{"formula": "180° DW on (10-10) in wurtzite-type GaN", "case": "zigzag-type domain wall, IDB* configuration, strained biaxially by +5% transverse to the polar axis", "xc": "r²SCAN+rVV10", "remark": "this method missed its lab check", "excess thickness due to the domain wall [pm]": 6}
{"formula": "the 180° domain wall on (11-20) in wurtzite AlN", "case": "the armchair inversion boundary, at -4% biaxial strain across the polar axis", "xc": "r²SCAN+rVV10", "remark": "this method missed its lab check", "excess thickness due to the domain wall [pm]": 3}